Calculated properties

Task: estimate the PBEsol on HSE06 geometries result for Y on Hf's site next to interstitial Cu in monoclinic HfO2 (P21/c) (charge -1, spin 1/2, about C1 symmetry, nucleus: Cu with 3 O at 1.94 to 2.19 Å and 4 Hf at 2.57 to 2.75 Å, part of the defect and with the most spin) (remark: this charge is never the stable one).
Answer: net spin on the atom (in its Voronoi cell) 0.256 electrons